When the reaction Ni(CH2CHCH2)(Cp)* → Ni(CH2CHCH2)* + (Cp)* on Ni-terminated δ-Ni2Si(100) (axes b < a < c) precovered with 1.9 CH2CHCH2 per nm² (1.05 nm² surface supercell) is calculated with rev-vdW-DF2 (remark: the layer rearranges into a higher form than its reference, and a lower one may exist), the Ni-C distance in the transition state (breaking bond) is 2.88 Å, the magnitude of the transition state's imaginary frequency (rigid slab) is 45 cm-1, the net Bader charge on the adsorbate in the transition state is -0.63 e and the zero-point correction to the forward barrier is -0.04 eV.